Computed values

| crystal | symmetry | case | theory | remark | A_iso(¹H) [MHz] | ¹H anisotropic hyperfine constant b (A∥ = a + 2b) [MHz] | net spin within the atom's Voronoi cell [electrons] |
|---|---|---|---|---|---|---|---|
| beta-Si₃N₄ | - | B_Si-Hᵢ associate, charge -1, spin 1/2, about C1 symmetry, nucleus: H with 3 N at 2.35 to 2.50 Å and 2 Si at 2.57 to 2.63 Å, part of the defect and with the most spin | PBEsol on HSE06 geometries | this charge is never the stable one | 1224 | -1.06 | 0.747 |
| alpha-quartz SiO2 | P3221 | C on O's site next to interstitial H, charge 0, spin 1/2, about C1 symmetry, nucleus: H with 1 C at 1.08 Å, part of the defect, 1.08 Å from the atom with the most spin | DD-PBE0 on HSE06 geometries | - | -59.3 | -18.2 | 0.068 |
| wurtzite AlN | - | Hᵢ, charge 0, spin 1/2, about C3v symmetry, nucleus: H with 3 Al at 1.97 Å and 3 N at 2.10 to 2.11 Å, part of the defect and with the most spin | r2SCAN on HSE06 geometries | this charge is never the stable one | 1162 | 0.10 | 0.525 |
| 4H-SiC | P63mc | C on Si's site next to interstitial H, 4H polytype, charge 0, spin 1/2, on the hexagonal site of Si, about Cs symmetry, nucleus: H with 1 C at 1.09 Å, part of the defect, 1.65 Å from the atom with the most spin | DD-PBE0 on HSE06 geometries | - | -24.7 | 22.1 | 0.053 |